At the HSE06@PBE level, a neutral As-on-P antisite (As_P) (site 3 of 3) in orthorhombic Ga6P5As (No. 25) (24-atom cell) shows a theoretical max. energy gap near EF of 2.091 eV and a theoretical highest occupied to lowest unoccupied eigenvalue gap of 2.091 eV. Experiment gives undoped AlN (zincblende, F-43m) a band gap of 5.4 eV (indirect). According to AM05, an O dopant on a N site (O_N) in zinc-blende AlN (1 in 27) has a theoretical max. energy gap near EF of 3.149 eV and a theoretical highest occupied to lowest unoccupied eigenvalue gap of 0.000 eV. At the GFN1-xTB (tight binding) level, a Ta dopant on a W site (Ta_W) in a sheet of WMoSe4 (1 in 6) shows a theoretical max. energy gap near EF of 1.651 eV and a theoretical highest occupied to lowest unoccupied eigenvalue gap of 0.000 eV. In experiments on undoped CuInSe2 (I-42d), the band gap is 1.01 eV. According to RPBE, Ti substituting for In in chalcopyrite CuInSe2 (I-42d) (10% Ti) (remark: doubtful: the moment doesn't fit the electron count, so bands are partly filled on this k-mesh) has a theoretical max. energy gap near EF of 0.240 eV and a theoretical highest occupied to lowest unoccupied eigenvalue gap of 0.000 eV. According to PBE0, rhombohedral LiH (No. 166) (under -2.4% of biaxial strain in the (111) plane) has a theoretical max. energy gap near EF of 4.696 eV and a theoretical highest occupied to lowest unoccupied eigenvalue gap of 4.696 eV. According to HSE06, a neutral Si-on-Ge antisite (Si_Ge) (site 2 of 2) in tetragonal SiGe5N8 (No. 82) (28-atom cell) has a theoretical max. energy gap near EF of 3.653 eV and a theoretical highest occupied to lowest unoccupied eigenvalue gap of 3.653 eV. At the HSE06 level, monoclinic GeSi2 (No. 8) shows a theoretical max. energy gap near EF of 1.128 eV and a theoretical highest occupied to lowest unoccupied eigenvalue gap of 1.128 eV. In experiments on undoped CdTe (F-43m), the band gap is 1.5 eV (bulk). At the PBE+D3(BJ) level, an As dopant on a Te site (As_Te) in trigonal CdTe (No. 156) (1 in 18) shows a theoretical max. energy gap near EF of 0.725 eV and a theoretical highest occupied to lowest unoccupied eigenvalue gap of 0.000 eV.